Q: What does PBEsol give for PbSi$_{3}$Ge$_{4}$ (P3m1) (-1.5% isotropic strain within the (0001) plane)?
A: The out-of-plane strain normal to (0001) is 0.884 %.

Q: What does PBE give for Zn$_{2}$SnGeO$_{6}$ (R3) (+3% isotropic strain within the (0001) plane)?
A: The out-of-plane strain normal to (0001) is -2.372 %.

Q: What does PBE+D3(BJ) give for In4Se3S (P3m1) (+1% biaxial strain in the (0001) plane)?
A: The out-of-plane strain normal to (0001) is -0.807 %.

Task: estimate the PBE+D3(BJ) result for Hf$_{3}$Ta$_{2}$S$_{6}$Se$_{4}$ (P3m1) (+2.4% isotropic strain within the (0001) plane).
Answer: out-of-plane strain normal to (0001) -1.035 %

Q: What does PBEsol give for In$_{3}$Ga$_{2}$Sb$_{5}$ (R3m) (-0.75% isotropic strain within the (0001) plane)?
A: The out-of-plane strain normal to (0001) is 0.443 %.

Q: What does PBEsol give for RhCu (P-6m2) (+2% biaxial strain in the (0001) plane)?
A: The out-of-plane strain normal to (0001) is -1.521 %.

Task: estimate the r2SCAN+D3(BJ) result for HfSnSSe3 (P3m1) (-2% biaxial strain in the (0001) plane).
Answer: out-of-plane strain normal to (0001) 1.144 %

Task: estimate the PBE result for CoNi$_{2}$Si$_{6}$ (P$\bar{3}$m1) (-0.5% isotropic strain within the (0001) plane).
Answer: out-of-plane strain normal to (0001) 0.273 %

Q: What does PBEsol give for MgZn$_{3}$O$_{4}$ (P3m1) (-1.2% isotropic strain within the (0001) plane)?
A: The out-of-plane strain normal to (0001) is 1.249 %.

Q: What does PBEsol give for HfZrN2 (P-6m2) (-3.6% biaxial strain in the (0001) plane)?
A: The out-of-plane strain normal to (0001) is 2.102 %.

Task: estimate the r2SCAN result for Y3TiO6 (P-62m) (+1% biaxial strain in the (0001) plane).
Answer: out-of-plane strain normal to (0001) -0.737 %

Q: What does PBEsol give for Hg7ZnSe3Te5 (R3m) (+1.5% biaxial strain in the (0001) plane)?
A: The out-of-plane strain normal to (0001) is -1.199 %.

Task: estimate the PBE+D3(BJ) result for γ-In2S3 (P-3m1) (-2% biaxial strain in the (0001) plane).
Answer: out-of-plane strain normal to (0001) 1.598 %

Task: estimate the PBE result for copper indium oxide (P3m1) (-2.25% isotropic strain within the (0001) plane).
Answer: out-of-plane strain normal to (0001) 2.541 %

Task: estimate the PBE result for InGaAs$_{2}$ (R3m) (-1.5% isotropic strain within the (0001) plane).
Answer: out-of-plane strain normal to (0001) 0.748 %

Task: estimate the PBE+D3(BJ) result for Ga$_{2}$TeSe (P$\bar{6}$m2) (-2.4% isotropic strain within the (0001) plane).
Answer: out-of-plane strain normal to (0001) 1.619 %

Q: What does PBEsol give for Co$_{2}$Ni$_{2}$Cu (R$\bar{3}$m) (+3% isotropic strain within the (0001) plane)?
A: The out-of-plane strain normal to (0001) is -1.701 %.

Q: What does PBEsol give for Sc$_{3}$GaN$_{4}$ (R$\bar{3}$m) (-3.6% isotropic strain within the (0001) plane)?
A: The out-of-plane strain normal to (0001) is 1.733 %.

Q: What does r2SCAN+D3(BJ) give for SnReS$_{2}$Se$_{2}$ (P3m1) (-2% isotropic strain within the (0001) plane)?
A: The out-of-plane strain normal to (0001) is 0.989 %.

Q: What does PBE+D3(BJ) give for Sb$_{2}$Se$_{2}$Te (R$\bar{3}$m) (+1% isotropic strain within the (0001) plane)?
A: The out-of-plane strain normal to (0001) is -1.139 %.

Q: What does PBEsol give for Ga$_{6}$AlN$_{3}$As$_{4}$ (R3m) (-1% isotropic strain within the (0001) plane)?
A: The out-of-plane strain normal to (0001) is 0.523 %.

Q: What does rev-vdW-DF2 give for PtSiCSn (P3m1) (+1.5% isotropic strain within the (0001) plane)?
A: The out-of-plane strain normal to (0001) is -0.866 %.

Task: estimate the r2SCAN+D3(BJ) result for ZrSnTe4 (P-3m1) (+0.5% biaxial strain in the (0001) plane).
Answer: out-of-plane strain normal to (0001) -0.538 %

Task: estimate the PBEsol result for MgZn$_{4}$S$_{5}$ (R3m) (+1.5% isotropic strain within the (0001) plane).
Answer: out-of-plane strain normal to (0001) -0.991 %

Q: What does PBEsol give for InGa$_{2}$Bi$_{3}$ (P3m1) (+1.6% isotropic strain within the (0001) plane)?
A: The out-of-plane strain normal to (0001) is -1.194 %.

Task: estimate the PBE+D3(BJ) result for Bi$_{2}$SbTe$_{3}$ (P3m1) (+2% isotropic strain within the (0001) plane).
Answer: out-of-plane strain normal to (0001) -2.187 %

Q: What does PBE+D3(BJ) give for TiSn2S4Se2 (P-3m1) (+1.6% biaxial strain in the (0001) plane)?
A: The out-of-plane strain normal to (0001) is -1.220 %.

Task: estimate the PBE+D3(BJ) result for BiSbSeTe$_{2}$ (R3m) (-0.75% isotropic strain within the (0001) plane).
Answer: out-of-plane strain normal to (0001) 0.856 %

Task: estimate the PBEsol result for high quartz (silica) (+2% isotropic strain within the (0001) plane).
Answer: out-of-plane strain normal to (0001) -2.449 %

Task: estimate the PBE result for Ta$_{3}$NbCo$_{8}$ (R3m) (+1.5% isotropic strain within the (0001) plane).
Answer: out-of-plane strain normal to (0001) -1.028 %

Q: What does PBEsol give for HfZr2CrF12 (R-3m) (+2.4% biaxial strain in the (0001) plane)?
A: The out-of-plane strain normal to (0001) is -4.192 %.

Q: What does PBEsol give for nickel orthotellurate (R3) (-1% isotropic strain within the (0001) plane)?
A: The out-of-plane strain normal to (0001) is 1.095 %.